Calculated properties

CsK [Pm-3m], -3% biaxial strain in the (001) plane, other dimensions held | DFT-PBEsol (remark: doubtful: the differences between the cells may be largely numerical noise or rounding; without LO-TO splitting) | top zone-centre optical mode 61 cm^-1
Sn3ZnS4 [P3m1] | MACE-MPA-0 (machine-learned potential) | ΔH_f -0.4 eV/atom
LiVF4 [I41md] | DFT-r2SCAN | maximum local spin moment 1.855 Bohr magnetons
CrMoO6 [P4mm] | DFT-PBEsol | computed electronic band gap 0.0 eV
MnPtAgPb [F-43m] | MACE-MPA-0 (machine-learned potential) | B_0 96 GPa
Li2HfO3 [C2/c] | mBJ | computed minimum vertical band gap 6.066 eV
LuYAl2O6 [P4/mmm] | PBEsol+U | volume per atom 10 Å3/atom
CuAu-ordered Ga2AsSb, -1.2% biaxial strain in the (001) plane | r2SCAN+SOC | volume per atom 25 Å3/atom
Mn3AlC [Pm-3m], at 5 GPa | RPBE | volume per atom 11 Å3/atom
Ir2NbMoO8 [Pm] | PET-OMat-S (machine-learned potential) (remark: without LO-TO splitting) | top zone-centre optical mode 736 cm^-1
PdCoGeSi [P4mm] | DFT-PBEsol | mass per unit volume 8.344 g/cc | mean nearest-neighbour distance 2.416 angstrom | lattice parameter a 3.253 angstrom | unit-cell parameter c 5.005 angstrom | avg. NN distance at the Co site (10 neighbors) 2.616 angstrom
franklinite (ZnFe2O4), spins alternating (001) planes | DFT-PBEsol (remark: doubtful) | electronic DOS in a window of about ±0.4 eV centered on the Fermi energy 0.782 states/eV per atom | maximum local spin moment 1.076 Bohr magnetons | E − E_FM (reference started ferromagnetic) -312.6 meV per Fe atom; vs experiment: ZnFe2O4 (spinel, Fd-3m): ordered moment 4 μB (for Fe, extrapolated to 0 K)